hexagonal Si2W (P6222, hexagonal), uniaxial [1-100] strain of +1% by r2SCAN+rVV10+SOC -> energy relative to the unstrained cell 1.667 meV/atom, uniaxial stress, positive in tension 3.969 GPa